First-principles data

Compound; Case; Method; Remark; Electric quadrupole coupling constant C_Q of the O-17 nucleus [MHz]
amorphous InGaZnO4 of low density (4.75 g/cm³); "O atom (bonded to 3 In and 1 Zn; 2.90 Å from the defect) at an O vacancy (charge 0; the missing O was bonded to 2 In and 1 Ga; nearest metals In at 1.5 Å, Ga at 1.9 Å, Zn at 3.0 Å, In at 3.1 Å and Ga at 3.4 Å)"; HSE06 on r²SCAN geometries; "such values missed their lab check; a learned potential made the glass; includes a lasting rearrangement of the glass; the sign means little, as η is near 1"; 2.51